r²SCAN predicts that Ba4AsTe3 [Pm-3m] (at the lattice parameters of Ba4AsSe3) has a mean nearest-neighbor separation of 3.326 Å and an average nearest-neighbor distance at the 6-coordinate Te site of 3.326 Å.

PBEsol predicts that FeRhCu intermetallic [P4/nmm] (at the lattice parameters of FeRhPd) has a mean nearest-neighbor separation of 2.625 Å and an average nearest-neighbor distance at the 12-coordinate Cu site of 2.640 Å.